Calculated properties

The band of the C-C stretch of CH3 bonded to C (mixed with the rock of CH3 bonded to C; the higher in wavenumber of 2 such; 2 modes per cell) at the reacting site after the step N-H* + Hf(NEtMe)4 → N-Hf(NEtMe)3* + HNEtMe on β-Si3N4(0001) surface terminated with 6.0 NH2 and 6.0 NH per nm² (1.5 nm² cell) was studied in r2SCAN+rVV10 (remark: not checked against measurements; the product may have lower forms), where its infrared intensity per cell for polarization perpendicular to the surface equals 2.1 km/mol.